Simulation summary

formula	space group	case	functional	remark	result
RbOs₂O₆	I4₁/amd	-	DFT-PBEsol	doubtful: the average over energy may be far from the value at the Fermi level itself, and can even change the other way	electronic density of states near the Fermi level (within about 0.4 eV) 0.613 states/eV per atom
MnCo4Ni3	P-4m2	Fe substituting for Co (site 3 of 3), 25% Fe	WC	-	electronic density of states near the Fermi level (within about 0.4 eV) 1.246 states/eV per atom; spin polarization near the Fermi level -10.15 %; total spin moment per cell 11.06 μ_B; highest spin magnetic moment among all atomic sites 2.614 μ_B
NbSSe	P6̄m2	neutral S vacancy defect, supercell size: 24 atoms	rev-vdW-DF2	doubtful	electronic density of states near the Fermi level (within about 0.4 eV) 0.588 states/eV per atom
Ir₂NbVO₈	Pmmm	Cl-for-O substitution (next to 1 Ir and 2 Nb), 1-in-16 replacement	DFT-r2SCAN	-	electronic density of states near the Fermi level (within about 0.4 eV) 0.384 states/eV per atom; spin polarization near the Fermi level 28.51 %; total spin moment per cell 0.960 μ_B; highest spin magnetic moment among all atomic sites 0.882 μ_B
PtPd₂NiSi₄	Pm	-	DFT-PBE	-	electronic density of states near the Fermi level (within about 0.4 eV) 0.267 states/eV per atom
GeSb₂Te₄	R3̄m	-	DFT-PBEsol	-	electronic density of states near the Fermi level (within about 0.4 eV) 0.465 states/eV per atom
MnW₃Co₂Ni₂	Fmm2	-	DFT-PBEsol	-	electronic density of states near the Fermi level (within about 0.4 eV) 0.933 states/eV per atom
(101̄0) hcp Al surface	-	4.9 Å thick film	MS2	-	electronic density of states near the Fermi level (within about 0.4 eV) 0.447 states/eV per atom
CoNi₃Si₈	Pmmm	Zn-for-Ni substitution (site 2 of 2), 1-in-6 replacement	LDA (VWN)	-	electronic density of states near the Fermi level (within about 0.4 eV) 0.292 states/eV per atom
hexagonal ReB₂	-	Ga-for-B substitution, 1-in-16 replacement	DFT-r2SCAN	-	electronic density of states near the Fermi level (within about 0.4 eV) 0.205 states/eV per atom
Na₄RuPtSb₄	P1̄	neutral Pt antisite on the Na site (15-fold site), supercell size: 30 atoms	BLYP	-	electronic density of states near the Fermi level (within about 0.4 eV) 0.484 states/eV per atom
Cr3Si-type Nb₃Al	-	-	SCAN	-	electronic density of states near the Fermi level (within about 0.4 eV) 1.178 states/eV per atom
MoAl₅	R3̄c	neutral Al vacancy defect (next to 9 Al and 3 Mo), supercell size: 48 atoms	DFT (LDA)	-	electronic density of states near the Fermi level (within about 0.4 eV) 0.209 states/eV per atom
Rh₃Al	P6₃/mmc	-	rSCAN	-	electronic density of states near the Fermi level (within about 0.4 eV) 0.841 states/eV per atom
LiC₆	P6/mmm	neutral O interstitial, supercell size: 42 atoms	DFT-PBEsol	doubtful	electronic density of states near the Fermi level (within about 0.4 eV) 0.141 states/eV per atom
Rh	-	neutral N interstitial, supercell size: 27 atoms	DFT-PBEsol	-	electronic density of states near the Fermi level (within about 0.4 eV) 1.330 states/eV per atom